Simulation summary

## gas-phase formation of Zr(PH₂)Cl₃ and HCl from ZrCl₄ and PH₃ by protonolysis
transition-state theory with Eckart tunneling on r2SCAN-D4//ωB97X-D3(BJ) results
remark: the same calculation in ωB97M-V missed its lab check on rates
log₁₀ of the second-order rate constant (cm³ molecule⁻¹ s⁻¹) in the infinite-pressure limit at 100 °C: -31.3
log₁₀ of the second-order rate constant (cm³ molecule⁻¹ s⁻¹) in the infinite-pressure limit at 200 °C: -27.3
log₁₀ of the second-order rate constant (cm³ molecule⁻¹ s⁻¹) in the infinite-pressure limit at 300 °C: -24.6
log₁₀ of the second-order rate constant (cm³ molecule⁻¹ s⁻¹) in the infinite-pressure limit at 400 °C: -22.7

## gas-phase protolysis MoHCp2(OH) + H2O → MoCp2(OH)2 + H2
transition-state theory with Eckart tunneling on r2SCAN-D4//ωB97X-D3(BJ) results
remark: the same calculation in ωB97M-V missed its lab check on rates
log₁₀ of the second-order rate constant (cm³ molecule⁻¹ s⁻¹) in the infinite-pressure limit at 100 °C: -36.1
log₁₀ of the second-order rate constant (cm³ molecule⁻¹ s⁻¹) in the infinite-pressure limit at 200 °C: -31.3
log₁₀ of the second-order rate constant (cm³ molecule⁻¹ s⁻¹) in the infinite-pressure limit at 300 °C: -28.1
log₁₀ of the second-order rate constant (cm³ molecule⁻¹ s⁻¹) in the infinite-pressure limit at 400 °C: -25.8

## gas-phase ligand exchange W((CH3)3CN)2(N(CH3)2)2 + Si2H6 → WH((CH3)3CN)2(N(CH3)2) + CH3N(CH3)SiH2SiH3
transition-state theory with Eckart tunneling on r2SCAN-D4//ωB97X-D3(BJ) results
remark: not checked against measurements
log₁₀ of the second-order rate constant (cm³ molecule⁻¹ s⁻¹) in the infinite-pressure limit at 100 °C: -22.8
log₁₀ of the second-order rate constant (cm³ molecule⁻¹ s⁻¹) in the infinite-pressure limit at 200 °C: -21.5
log₁₀ of the second-order rate constant (cm³ molecule⁻¹ s⁻¹) in the infinite-pressure limit at 300 °C: -20.6
log₁₀ of the second-order rate constant (cm³ molecule⁻¹ s⁻¹) in the infinite-pressure limit at 400 °C: -19.9

## gas-phase formation of SiI₃N(CH₃)₂ and H₂ from SiHI₂N(CH₃)₂ and HI by protonolysis
transition-state theory with Eckart tunneling on PBE0-D3(BJ)//ωB97X-D3(BJ) results
remark: the same calculation in ωB97M-V missed its lab check on rates
log₁₀ of the second-order rate constant (cm³ molecule⁻¹ s⁻¹) in the infinite-pressure limit at 100 °C: -31.9
log₁₀ of the second-order rate constant (cm³ molecule⁻¹ s⁻¹) in the infinite-pressure limit at 200 °C: -28.1
log₁₀ of the second-order rate constant (cm³ molecule⁻¹ s⁻¹) in the infinite-pressure limit at 300 °C: -25.6
log₁₀ of the second-order rate constant (cm³ molecule⁻¹ s⁻¹) in the infinite-pressure limit at 400 °C: -23.8

## gas-phase oxidative addition Ru(Me-amd)2(CO) + SiH2Cl2 → Ru(Me-amd)2(SiH2Cl)Cl(CO), Me-amd: N,N'-dimethylacetamidinate
transition-state theory with Eckart tunneling on PW6B95-D3(BJ)//ωB97X-D3(BJ) results
remark: the same calculation in ωB97M-V missed its lab check on rates; overstated, as the saddle lies below the reactants; may be far slower at low pressure; the pair may be trapped as a complex
log₁₀ of the second-order rate constant (cm³ molecule⁻¹ s⁻¹) in the infinite-pressure limit at 100 °C: -15.6
log₁₀ of the second-order rate constant (cm³ molecule⁻¹ s⁻¹) in the infinite-pressure limit at 200 °C: -15.7
log₁₀ of the second-order rate constant (cm³ molecule⁻¹ s⁻¹) in the infinite-pressure limit at 300 °C: -15.8
log₁₀ of the second-order rate constant (cm³ molecule⁻¹ s⁻¹) in the infinite-pressure limit at 400 °C: -15.8

## Ti(CH₃)Cl₃ + SiH₃N(CH₃)₂ → Ti(N(CH₃)₂)Cl₃ + SiH₃CH₃ (ligand exchange, gas phase)
transition-state theory with Eckart tunneling on ωB97M-V//ωB97X-D3(BJ) results
remark: not checked against measurements
log₁₀ of the second-order rate constant (cm³ molecule⁻¹ s⁻¹) in the infinite-pressure limit at 100 °C: -27.3
log₁₀ of the second-order rate constant (cm³ molecule⁻¹ s⁻¹) in the infinite-pressure limit at 200 °C: -25.2
log₁₀ of the second-order rate constant (cm³ molecule⁻¹ s⁻¹) in the infinite-pressure limit at 300 °C: -23.8
log₁₀ of the second-order rate constant (cm³ molecule⁻¹ s⁻¹) in the infinite-pressure limit at 400 °C: -22.8

## gas-phase protolysis MoCp2Cl2 + CH3OH → Mo(CH3O)Cp2Cl + HCl
transition-state theory with Eckart tunneling on ωB97M-V//ωB97X-D3(BJ) results
remark: this method missed its lab check on rates
log₁₀ of the second-order rate constant (cm³ molecule⁻¹ s⁻¹) in the infinite-pressure limit at 100 °C: -28.3
log₁₀ of the second-order rate constant (cm³ molecule⁻¹ s⁻¹) in the infinite-pressure limit at 200 °C: -25.5
log₁₀ of the second-order rate constant (cm³ molecule⁻¹ s⁻¹) in the infinite-pressure limit at 300 °C: -23.6
log₁₀ of the second-order rate constant (cm³ molecule⁻¹ s⁻¹) in the infinite-pressure limit at 400 °C: -22.3

## oxidative addition reaction [Ir(cod)(acac)] + CH₃OH → [IrH(CH₃O)(cod)(acac)] in the gas phase, acac: acetylacetonate, cod: 1,5-cyclooctadiene
transition-state theory with Eckart tunneling on r2SCAN-D4//ωB97X-D3(BJ) results
remark: the same calculation in ωB97M-V missed its lab check on rates; may be far slower at low pressure
log₁₀ of the second-order rate constant (cm³ molecule⁻¹ s⁻¹) in the infinite-pressure limit at 100 °C: -29.4
log₁₀ of the second-order rate constant (cm³ molecule⁻¹ s⁻¹) in the infinite-pressure limit at 200 °C: -26.4
log₁₀ of the second-order rate constant (cm³ molecule⁻¹ s⁻¹) in the infinite-pressure limit at 300 °C: -24.4
log₁₀ of the second-order rate constant (cm³ molecule⁻¹ s⁻¹) in the infinite-pressure limit at 400 °C: -22.9

## the gas-phase ligand exchange TaCp(CO)4 + AlCl3 → TaCl(CO)4 + AlCpCl2
transition-state theory with Eckart tunneling on r2SCAN-D4//ωB97X-D3(BJ) results
remark: not checked against measurements
log₁₀ of the second-order rate constant (cm³ molecule⁻¹ s⁻¹) in the infinite-pressure limit at 100 °C: -27.1
log₁₀ of the second-order rate constant (cm³ molecule⁻¹ s⁻¹) in the infinite-pressure limit at 200 °C: -23.3
log₁₀ of the second-order rate constant (cm³ molecule⁻¹ s⁻¹) in the infinite-pressure limit at 300 °C: -21.5
log₁₀ of the second-order rate constant (cm³ molecule⁻¹ s⁻¹) in the infinite-pressure limit at 400 °C: -20.6

## vapor-phase BCl₃ addition to VOCl₃ producing V(BCl₂O)Cl₄
transition-state theory with Eckart tunneling on PBE0-D3(BJ)//ωB97X-D3(BJ) results
remark: not checked against measurements; may be far slower at low pressure
log₁₀ of the second-order rate constant (cm³ molecule⁻¹ s⁻¹) in the infinite-pressure limit at 100 °C: -22.4
log₁₀ of the second-order rate constant (cm³ molecule⁻¹ s⁻¹) in the infinite-pressure limit at 200 °C: -21.0
log₁₀ of the second-order rate constant (cm³ molecule⁻¹ s⁻¹) in the infinite-pressure limit at 300 °C: -20.0
log₁₀ of the second-order rate constant (cm³ molecule⁻¹ s⁻¹) in the infinite-pressure limit at 400 °C: -19.2

## gas-phase formation of Ti(CH₃O)₃Cl and HCl from Ti(CH₃O)₂Cl₂ and CH₃OH by protonolysis
transition-state theory with Eckart tunneling on ωB97M-V//ωB97X-D3(BJ) results
remark: this method missed its lab check on rates
log₁₀ of the second-order rate constant (cm³ molecule⁻¹ s⁻¹) in the infinite-pressure limit at 100 °C: -16.4
log₁₀ of the second-order rate constant (cm³ molecule⁻¹ s⁻¹) in the infinite-pressure limit at 200 °C: -16.0
log₁₀ of the second-order rate constant (cm³ molecule⁻¹ s⁻¹) in the infinite-pressure limit at 300 °C: -15.7
log₁₀ of the second-order rate constant (cm³ molecule⁻¹ s⁻¹) in the infinite-pressure limit at 400 °C: -15.5

## gas-phase ligand exchange Rh(EtCp)(cod) + AlCl3 → Rh(cod)Cl + Al(EtCp)Cl2, cod: 1,5-cyclooctadiene
transition-state theory with Eckart tunneling on PBE0-D3(BJ)//ωB97X-D3(BJ) results
remark: not checked against measurements; in ωB97M-V at 300 °C it's limited by the products' separation, so only an upper bound; overstated, as the saddle lies below the reactants
log₁₀ of the second-order rate constant (cm³ molecule⁻¹ s⁻¹) in the infinite-pressure limit at 100 °C: -24.5
log₁₀ of the second-order rate constant (cm³ molecule⁻¹ s⁻¹) in the infinite-pressure limit at 200 °C: -20.9
log₁₀ of the second-order rate constant (cm³ molecule⁻¹ s⁻¹) in the infinite-pressure limit at 300 °C: -18.6
log₁₀ of the second-order rate constant (cm³ molecule⁻¹ s⁻¹) in the infinite-pressure limit at 400 °C: -17.0

## the gas-phase ligand exchange SiHF3 + AlH3 → SiH2F2 + AlH2F
transition-state theory with Eckart tunneling on PBE0-D3(BJ)//ωB97X-D3(BJ) results
remark: not checked against measurements; overstated, as the saddle lies below the reactants
log₁₀ of the second-order rate constant (cm³ molecule⁻¹ s⁻¹) in the infinite-pressure limit at 100 °C: -12.9
log₁₀ of the second-order rate constant (cm³ molecule⁻¹ s⁻¹) in the infinite-pressure limit at 200 °C: -12.9
log₁₀ of the second-order rate constant (cm³ molecule⁻¹ s⁻¹) in the infinite-pressure limit at 300 °C: -12.9
log₁₀ of the second-order rate constant (cm³ molecule⁻¹ s⁻¹) in the infinite-pressure limit at 400 °C: -12.9

## homogeneous gas reaction in which MoOCl₃ and SiH₂Cl₂ swap ligands to yield MoH(O)Cl₂ and SiHCl₃
transition-state theory with Eckart tunneling on CCSD(T)//ωB97X-D3(BJ) results
remark: not checked against measurements; its basis overbinds saddles with such heavy atoms, so the barrier is probably too low
log₁₀ of the second-order rate constant (cm³ molecule⁻¹ s⁻¹) in the infinite-pressure limit at 100 °C: -22.8
log₁₀ of the second-order rate constant (cm³ molecule⁻¹ s⁻¹) in the infinite-pressure limit at 200 °C: -21.3
log₁₀ of the second-order rate constant (cm³ molecule⁻¹ s⁻¹) in the infinite-pressure limit at 300 °C: -20.3
log₁₀ of the second-order rate constant (cm³ molecule⁻¹ s⁻¹) in the infinite-pressure limit at 400 °C: -19.6

## homogeneous gas reaction in which TaH₂(CH₃O)₃ and AlH₃ swap ligands to yield TaH₃(CH₃O)₂ and AlH₂(CH₃O)
transition-state theory with Eckart tunneling on ωB97M-V//ωB97X-D3(BJ) results
remark: not checked against measurements; in ωB97M-V at 300 °C it's limited by collisions, so only an upper bound; overstated, as the saddle lies below the reactants; the pair may be trapped as a complex
log₁₀ of the second-order rate constant (cm³ molecule⁻¹ s⁻¹) in the infinite-pressure limit at 100 °C: -9.4
log₁₀ of the second-order rate constant (cm³ molecule⁻¹ s⁻¹) in the infinite-pressure limit at 200 °C: -9.3
log₁₀ of the second-order rate constant (cm³ molecule⁻¹ s⁻¹) in the infinite-pressure limit at 300 °C: -9.3
log₁₀ of the second-order rate constant (cm³ molecule⁻¹ s⁻¹) in the infinite-pressure limit at 400 °C: -9.3

## the gas-phase protolysis TaI5 + CH3CH(CH3)OH → Ta(CH3CH(CH3)O)I4 + HI
transition-state theory with Eckart tunneling on ωB97M-V//ωB97X-D3(BJ) results
remark: this method missed its lab check on rates; overstated, as the saddle lies below the reactants
log₁₀ of the second-order rate constant (cm³ molecule⁻¹ s⁻¹) in the infinite-pressure limit at 100 °C: -13.4
log₁₀ of the second-order rate constant (cm³ molecule⁻¹ s⁻¹) in the infinite-pressure limit at 200 °C: -13.9
log₁₀ of the second-order rate constant (cm³ molecule⁻¹ s⁻¹) in the infinite-pressure limit at 300 °C: -14.1
log₁₀ of the second-order rate constant (cm³ molecule⁻¹ s⁻¹) in the infinite-pressure limit at 400 °C: -14.3

## homogeneous gas reaction in which ReF₆ and AlH(CH₃)₂ swap ligands to yield ReHF₅ and Al(CH₃)₂F
transition-state theory with Eckart tunneling on PW6B95-D3(BJ)//ωB97X-D3(BJ) results
remark: not checked against measurements; overstated, as the saddle lies below the reactants; strong spin-orbit coupling is left out
log₁₀ of the second-order rate constant (cm³ molecule⁻¹ s⁻¹) in the infinite-pressure limit at 100 °C: -13.5
log₁₀ of the second-order rate constant (cm³ molecule⁻¹ s⁻¹) in the infinite-pressure limit at 200 °C: -13.8
log₁₀ of the second-order rate constant (cm³ molecule⁻¹ s⁻¹) in the infinite-pressure limit at 300 °C: -14.0
log₁₀ of the second-order rate constant (cm³ molecule⁻¹ s⁻¹) in the infinite-pressure limit at 400 °C: -14.0

## gas-phase formation of RuOF₃I and HF from RuOF₄ and HI by protonolysis
transition-state theory with Eckart tunneling on ωB97M-V//ωB97X-D3(BJ) results
remark: this method missed its lab check on rates; part of the path wasn't followed, so the barrier may be higher
log₁₀ of the second-order rate constant (cm³ molecule⁻¹ s⁻¹) in the infinite-pressure limit at 100 °C: -20.3
log₁₀ of the second-order rate constant (cm³ molecule⁻¹ s⁻¹) in the infinite-pressure limit at 200 °C: -18.7
log₁₀ of the second-order rate constant (cm³ molecule⁻¹ s⁻¹) in the infinite-pressure limit at 300 °C: -17.7
log₁₀ of the second-order rate constant (cm³ molecule⁻¹ s⁻¹) in the infinite-pressure limit at 400 °C: -16.9

## reaction of MoBr₄ with SiHCl₃ to form Mo(SiCl₃)Br₃ and HBr in the gas phase
transition-state theory with Eckart tunneling on ωB97M-V//ωB97X-D3(BJ) (ωB97X-V for some structures) results
remark: not checked against measurements
log₁₀ of the second-order rate constant (cm³ molecule⁻¹ s⁻¹) in the infinite-pressure limit at 100 °C: -35.5
log₁₀ of the second-order rate constant (cm³ molecule⁻¹ s⁻¹) in the infinite-pressure limit at 200 °C: -31.0
log₁₀ of the second-order rate constant (cm³ molecule⁻¹ s⁻¹) in the infinite-pressure limit at 300 °C: -28.1
log₁₀ of the second-order rate constant (cm³ molecule⁻¹ s⁻¹) in the infinite-pressure limit at 400 °C: -26.0

## homogeneous gas reaction in which WOCl₄ and Ga(CH₃)₃ swap ligands to yield WO(CH₃)Cl₃ and Ga(CH₃)₂Cl
transition-state theory with Eckart tunneling on r2SCAN-D4//ωB97X-D3(BJ) results
remark: not checked against measurements; one step's saddle wasn't found in DFT; overstated, as the saddle lies below the reactants
log₁₀ of the second-order rate constant (cm³ molecule⁻¹ s⁻¹) in the infinite-pressure limit at 100 °C: -16.3
log₁₀ of the second-order rate constant (cm³ molecule⁻¹ s⁻¹) in the infinite-pressure limit at 200 °C: -16.1
log₁₀ of the second-order rate constant (cm³ molecule⁻¹ s⁻¹) in the infinite-pressure limit at 300 °C: -15.9
log₁₀ of the second-order rate constant (cm³ molecule⁻¹ s⁻¹) in the infinite-pressure limit at 400 °C: -15.7

## gas-phase silylation Ir(acac)(CO)2 + Si2Cl6 → Ir(SiCl3)(CO)2 + SiCl3OC(CH3)(CHC(CH3)(O)), acac: acetylacetonate
transition-state theory with Eckart tunneling on ωB97M-V//ωB97X-D3(BJ) results
remark: not checked against measurements; part of the path wasn't followed, so the barrier may be higher; the pair may be trapped as a complex
log₁₀ of the second-order rate constant (cm³ molecule⁻¹ s⁻¹) in the infinite-pressure limit at 100 °C: -31.3
log₁₀ of the second-order rate constant (cm³ molecule⁻¹ s⁻¹) in the infinite-pressure limit at 200 °C: -28.0
log₁₀ of the second-order rate constant (cm³ molecule⁻¹ s⁻¹) in the infinite-pressure limit at 300 °C: -25.9
log₁₀ of the second-order rate constant (cm³ molecule⁻¹ s⁻¹) in the infinite-pressure limit at 400 °C: -24.3

## gas-phase formation of SiHI₂N(CH₃)₂ and H₂ from SiH₂I₂ and HN(CH₃)₂ by protonolysis
transition-state theory with Eckart tunneling on PW6B95-D3(BJ)//ωB97X-D3(BJ) results
remark: the same calculation in ωB97M-V missed its lab check on rates
log₁₀ of the second-order rate constant (cm³ molecule⁻¹ s⁻¹) in the infinite-pressure limit at 100 °C: -30.1
log₁₀ of the second-order rate constant (cm³ molecule⁻¹ s⁻¹) in the infinite-pressure limit at 200 °C: -27.1
log₁₀ of the second-order rate constant (cm³ molecule⁻¹ s⁻¹) in the infinite-pressure limit at 300 °C: -25.0
log₁₀ of the second-order rate constant (cm³ molecule⁻¹ s⁻¹) in the infinite-pressure limit at 400 °C: -23.4

## homogeneous gas reaction in which SiH₂ClCH₃ and BH₃ swap ligands to yield SiH₃Cl and BH₂CH₃
transition-state theory with Eckart tunneling on CCSD(T)//ωB97X-D3(BJ) results
remark: not checked against measurements
log₁₀ of the second-order rate constant (cm³ molecule⁻¹ s⁻¹) in the infinite-pressure limit at 100 °C: -23.3
log₁₀ of the second-order rate constant (cm³ molecule⁻¹ s⁻¹) in the infinite-pressure limit at 200 °C: -21.3
log₁₀ of the second-order rate constant (cm³ molecule⁻¹ s⁻¹) in the infinite-pressure limit at 300 °C: -20.0
log₁₀ of the second-order rate constant (cm³ molecule⁻¹ s⁻¹) in the infinite-pressure limit at 400 °C: -19.1

## gas-phase oxidative addition WCp2 + HBr → WHCp2Br
transition-state theory with Eckart tunneling on PBE0-D3(BJ)//ωB97X-D3(BJ) results
remark: the same calculation in ωB97M-V missed its lab check on rates; needs a change of spin, so may be far slower; may be far slower at low pressure; a path in another spin may be far faster; strong spin-orbit coupling is left out
log10 k (k in cm³ molecule⁻¹ s⁻¹, 100 °C, singlet path, high-pressure limit): -16.3
log10 k (k in cm³ molecule⁻¹ s⁻¹, 200 °C, singlet path, high-pressure limit): -15.7
log10 k (k in cm³ molecule⁻¹ s⁻¹, 300 °C, singlet path, high-pressure limit): -15.3
log10 k (k in cm³ molecule⁻¹ s⁻¹, 400 °C, singlet path, high-pressure limit): -14.9

## gas-phase protolysis NiCp(NO) + HI → NiI(NO) + CpH
transition-state theory with Eckart tunneling on r2SCAN-D4//ωB97X-D3(BJ) results
remark: the same calculation in ωB97M-V missed its lab check on rates; spin-contaminated
log₁₀ of the second-order rate constant (cm³ molecule⁻¹ s⁻¹) in the infinite-pressure limit at 100 °C: -23.2
log₁₀ of the second-order rate constant (cm³ molecule⁻¹ s⁻¹) in the infinite-pressure limit at 200 °C: -20.8
log₁₀ of the second-order rate constant (cm³ molecule⁻¹ s⁻¹) in the infinite-pressure limit at 300 °C: -19.2
log₁₀ of the second-order rate constant (cm³ molecule⁻¹ s⁻¹) in the infinite-pressure limit at 400 °C: -18.1

## the gas-phase reaction HF + SiCl(OSiH3)3 → HCl + SiF(OSiH3)3, second reactant: a molecular model of a chloride; surface modeled: silica
transition-state theory with Eckart tunneling on CCSD(T)//ωB97X-D3(BJ) results
remark: not checked against measurements
log₁₀ of the second-order rate constant (cm³ molecule⁻¹ s⁻¹) in the infinite-pressure limit at 100 °C: -31.4
log₁₀ of the second-order rate constant (cm³ molecule⁻¹ s⁻¹) in the infinite-pressure limit at 200 °C: -27.7
log₁₀ of the second-order rate constant (cm³ molecule⁻¹ s⁻¹) in the infinite-pressure limit at 300 °C: -25.2
log₁₀ of the second-order rate constant (cm³ molecule⁻¹ s⁻¹) in the infinite-pressure limit at 400 °C: -23.4

## gas-phase protolysis of the rhodium hexafluoroacetylacetonate Rh(hfac)(CO)₂ by HCl to RhCl(CO)₂ + enol Hhfac, Hhfac: hexafluoroacetylacetone (enol), hfac: hexafluoroacetylacetonate
transition-state theory with Eckart tunneling on r2SCAN-D4//ωB97X-D3(BJ) results
remark: the same calculation in ωB97M-V missed its lab check on rates
log₁₀ of the second-order rate constant (cm³ molecule⁻¹ s⁻¹) in the infinite-pressure limit at 100 °C: -20.5
log₁₀ of the second-order rate constant (cm³ molecule⁻¹ s⁻¹) in the infinite-pressure limit at 200 °C: -18.8
log₁₀ of the second-order rate constant (cm³ molecule⁻¹ s⁻¹) in the infinite-pressure limit at 300 °C: -17.7
log₁₀ of the second-order rate constant (cm³ molecule⁻¹ s⁻¹) in the infinite-pressure limit at 400 °C: -16.9

## the gas-phase insertion WOF4 + SiF2 → WO(SiF3)F3
transition-state theory with Eckart tunneling on ωB97M-V//ωB97X-D3(BJ) results
remark: this method missed its lab check on rates; overstated, as the saddle lies below the reactants; may be far slower at low pressure
log₁₀ of the second-order rate constant (cm³ molecule⁻¹ s⁻¹) in the infinite-pressure limit at 100 °C: -14.7
log₁₀ of the second-order rate constant (cm³ molecule⁻¹ s⁻¹) in the infinite-pressure limit at 200 °C: -14.6
log₁₀ of the second-order rate constant (cm³ molecule⁻¹ s⁻¹) in the infinite-pressure limit at 300 °C: -14.5
log₁₀ of the second-order rate constant (cm³ molecule⁻¹ s⁻¹) in the infinite-pressure limit at 400 °C: -14.4

## the gas-phase protolysis Pt(CH3)(NH2)2Cp + NH3 → Pt(NH2)3Cp + CH4
transition-state theory with Eckart tunneling on r2SCAN-D4//ωB97X-D3(BJ) results
remark: the same calculation in ωB97M-V missed its lab check on rates
log₁₀ of the second-order rate constant (cm³ molecule⁻¹ s⁻¹) in the infinite-pressure limit at 100 °C: -34.6
log₁₀ of the second-order rate constant (cm³ molecule⁻¹ s⁻¹) in the infinite-pressure limit at 200 °C: -30.3
log₁₀ of the second-order rate constant (cm³ molecule⁻¹ s⁻¹) in the infinite-pressure limit at 300 °C: -27.4
log₁₀ of the second-order rate constant (cm³ molecule⁻¹ s⁻¹) in the infinite-pressure limit at 400 °C: -25.3

## gas-phase formation of SiBr₃OCH₂CH₃ and HBr from SiBr₄ and CH₃CH₂OH by protonolysis
transition-state theory with Eckart tunneling on PW6B95-D3(BJ)//ωB97X-D3(BJ) results
remark: the same calculation in ωB97M-V missed its lab check on rates; part of the path wasn't followed, so the barrier may be higher
log₁₀ of the second-order rate constant (cm³ molecule⁻¹ s⁻¹) in the infinite-pressure limit at 100 °C: -22.5
log₁₀ of the second-order rate constant (cm³ molecule⁻¹ s⁻¹) in the infinite-pressure limit at 200 °C: -20.9
log₁₀ of the second-order rate constant (cm³ molecule⁻¹ s⁻¹) in the infinite-pressure limit at 300 °C: -19.8
log₁₀ of the second-order rate constant (cm³ molecule⁻¹ s⁻¹) in the infinite-pressure limit at 400 °C: -19.0

## Sn(N(CH₃)₂)3(SiH₃) + HN(CH₃)₂ product channel of the gas-phase Sn(N(CH₃)₂)4 + SiH₄ reaction
transition-state theory with Eckart tunneling on ωB97M-V//ωB97X-D3(BJ) results
remark: not checked against measurements
log₁₀ of the second-order rate constant (cm³ molecule⁻¹ s⁻¹) in the infinite-pressure limit at 100 °C: -28.7
log₁₀ of the second-order rate constant (cm³ molecule⁻¹ s⁻¹) in the infinite-pressure limit at 200 °C: -25.2
log₁₀ of the second-order rate constant (cm³ molecule⁻¹ s⁻¹) in the infinite-pressure limit at 300 °C: -22.9
log₁₀ of the second-order rate constant (cm³ molecule⁻¹ s⁻¹) in the infinite-pressure limit at 400 °C: -21.2

## gas-phase reaction Ru(acac)2(CO)2 + C6H5OH → Ru(OC6H5)(acac)(CO)2 + Hacac, second reactant: a molecular model of a phenolic hydroxyl; surface modeled: an oxidised carbon mask, or a resist; Hacac: acetylacetone (enol), acac: acetylacetonate
transition-state theory with Eckart tunneling on PBE0-D3(BJ)//ωB97X-D3(BJ) results
remark: not checked against measurements; in ωB97M-V at 300 °C it's limited by the products' separation, so only an upper bound; the new group bends back onto the metal, which a surface may not allow
log₁₀ of the second-order rate constant (cm³ molecule⁻¹ s⁻¹) in the infinite-pressure limit at 100 °C: -23.9
log₁₀ of the second-order rate constant (cm³ molecule⁻¹ s⁻¹) in the infinite-pressure limit at 200 °C: -20.7
log₁₀ of the second-order rate constant (cm³ molecule⁻¹ s⁻¹) in the infinite-pressure limit at 300 °C: -18.6
log₁₀ of the second-order rate constant (cm³ molecule⁻¹ s⁻¹) in the infinite-pressure limit at 400 °C: -17.3